Computed values

crystal	space group	theory	result
orthorhombic IrY2Sb	No. 38	DFT (r2SCAN)	Y–Ir nearest-neighbor distance 2.82 angstrom; Ir–Sb nearest-neighbor distance 2.87 angstrom
rhombohedral Ac3CeCs3Se8	No. 166	r2SCAN+rVV10	Ce–Se nearest-neighbor distance 2.89 angstrom; Ac–Se nearest-neighbor distance 3.10 angstrom; Cs–Se nearest-neighbor distance 3.63 angstrom
Sc3Fe2Ga6	Pnma	DFT (r2SCAN)	Fe–Ga nearest-neighbor distance 2.39 angstrom; minimum Fe–Fe interatomic distance 2.49 angstrom; minimum Ga–Ga interatomic distance 2.58 angstrom; Sc–Ga nearest-neighbor distance 2.72 angstrom
CuSbSe3	Cmc21	r2SCAN+rVV10	Cu–Se nearest-neighbor distance 2.33 angstrom; Sb–Se nearest-neighbor distance 2.62 angstrom
monoclinic RhNiCa2O6	No. 14	r2SCAN+U	Rh–O nearest-neighbor distance 1.93 angstrom; Ni–O nearest-neighbor distance 2.01 angstrom; Ca–O nearest-neighbor distance 2.30 angstrom
rhombohedral CsBS2	No. 167	r2SCAN+rVV10	B–S nearest-neighbor distance 1.77 angstrom; Cs–S nearest-neighbor distance 3.47 angstrom
orthorhombic Au5Ag6Pd	No. 71	DFT (r2SCAN)	Pd–Au nearest-neighbor distance 2.85 angstrom; minimum Ag–Ag interatomic distance 2.86 angstrom; minimum Au–Au interatomic distance 2.87 angstrom
MgCo6As2P2	Amm2	DFT (r2SCAN)	Co–P nearest-neighbor distance 2.16 angstrom; Co–As nearest-neighbor distance 2.26 angstrom; Mg–P nearest-neighbor distance 2.70 angstrom
orthorhombic SnPt2Ba2	No. 71	DFT (r2SCAN)	Pt–Sn nearest-neighbor distance 2.79 angstrom; Ba–Pt nearest-neighbor distance 3.37 angstrom
Rb2NaCu2F7	I4/mmm	DFT (r2SCAN)	Cu–F nearest-neighbor distance 1.90 angstrom; Na–F nearest-neighbor distance 2.73 angstrom; Rb–F nearest-neighbor distance 2.85 angstrom
Ba2IrGa7	P-4m2	DFT (r2SCAN)	minimum Ga–Ga interatomic distance 2.56 angstrom; Ir–Ga nearest-neighbor distance 2.56 angstrom; Ba–Ir nearest-neighbor distance 3.44 angstrom
tetragonal SnPd5Si	No. 123	DFT (r2SCAN)	Pd–Si nearest-neighbor distance 2.44 angstrom; Pd–Sn nearest-neighbor distance 2.81 angstrom
cubic Np3AcK4O12	No. 229	DFT (r2SCAN)	Np–O nearest-neighbor distance 1.96 angstrom; Ac–O nearest-neighbor distance 2.41 angstrom; K–O nearest-neighbor distance 3.09 angstrom
monoclinic LiCsSi2O5	No. 4	DFT (r2SCAN)	Si–O nearest-neighbor distance 1.57 angstrom; Li–O nearest-neighbor distance 1.90 angstrom; Cs–O nearest-neighbor distance 2.91 angstrom
Sr2Cu6Al3	R-3c	DFT (r2SCAN)	Cu–Al nearest-neighbor distance 2.47 angstrom; Sr–Cu nearest-neighbor distance 3.11 angstrom
orthorhombic CuRuP	No. 31	DFT (r2SCAN)	Cu–P nearest-neighbor distance 2.21 angstrom; Ru–P nearest-neighbor distance 2.30 angstrom
KPdTl	P21/m	DFT (r2SCAN)	Pd–Tl nearest-neighbor distance 2.77 angstrom; K–Pd nearest-neighbor distance 3.34 angstrom
monoclinic PuRh2Tl2O6	No. 12	DFT (r2SCAN)	Rh–O nearest-neighbor distance 2.07 angstrom; Pu–O nearest-neighbor distance 2.24 angstrom; Tl–O nearest-neighbor distance 2.82 angstrom
orthorhombic Sc5ON4	No. 71	DFT (r2SCAN)	Sc–N nearest-neighbor distance 2.17 angstrom; Sc–O nearest-neighbor distance 2.24 angstrom
monoclinic AuPd	No. 12	DFT (r2SCAN)	Pd–Au nearest-neighbor distance 2.81 angstrom
ErCo3Si2	Imma	DFT (r2SCAN)	Co–Si nearest-neighbor distance 2.27 angstrom; Er–Co nearest-neighbor distance 2.91 angstrom
monoclinic CsBS3O11	No. 14	DFT (r2SCAN)	S–O nearest-neighbor distance 1.42 angstrom; B–O nearest-neighbor distance 1.45 angstrom; Cs–O nearest-neighbor distance 3.10 angstrom
tetragonal GaNi2Sc3	No. 123	DFT (r2SCAN)	Sc–Ni nearest-neighbor distance 2.71 angstrom; Sc–Ga nearest-neighbor distance 2.89 angstrom
orthorhombic Cr5V3Ti4	No. 38	DFT (r2SCAN)	minimum Cr–Cr interatomic distance 2.36 angstrom; V–Cr nearest-neighbor distance 2.39 angstrom; Ti–Cr nearest-neighbor distance 2.82 angstrom
cubic RuMnNb2	No. 225	DFT (r2SCAN)	Nb–Mn nearest-neighbor distance 2.70 angstrom; Nb–Ru nearest-neighbor distance 2.70 angstrom
RbGeP	Cm	r2SCAN+rVV10	minimum P–P interatomic distance 2.21 angstrom; Ge–P nearest-neighbor distance 2.39 angstrom; Rb–Ge nearest-neighbor distance 3.45 angstrom; Rb–P nearest-neighbor distance 3.45 angstrom
tetragonal Nb5B2Sb	No. 140	DFT (r2SCAN)	minimum B–B interatomic distance 2.21 angstrom; Nb–B nearest-neighbor distance 2.42 angstrom; Nb–Sb nearest-neighbor distance 2.79 angstrom
triclinic C14H26CuO20S2	No. 2	r2SCAN+rVV10	H–O nearest-neighbor distance 0.98 angstrom; H–C nearest-neighbor distance 1.08 angstrom; C–O nearest-neighbor distance 1.23 angstrom; minimum C–C interatomic distance 1.38 angstrom; O–S nearest-neighbor distance 1.47 angstrom; Cu–O nearest-neighbor distance 1.96 angstrom
orthorhombic PdTa2	No. 69	DFT (r2SCAN)	Ta–Pd nearest-neighbor distance 2.78 angstrom
hexagonal Sn2Al3ZnY3	No. 189	DFT (r2SCAN)	Zn–Al nearest-neighbor distance 2.72 angstrom; Y–Zn nearest-neighbor distance 2.84 angstrom; Al–Sn nearest-neighbor distance 2.91 angstrom
Co4Rh	I4/m	DFT (r2SCAN)	minimum Co–Co interatomic distance 2.42 angstrom; Co–Rh nearest-neighbor distance 2.57 angstrom
tetragonal Ba2SbO4	No. 139	DFT (r2SCAN)	Sb–O nearest-neighbor distance 2.12 angstrom; Ba–O nearest-neighbor distance 2.60 angstrom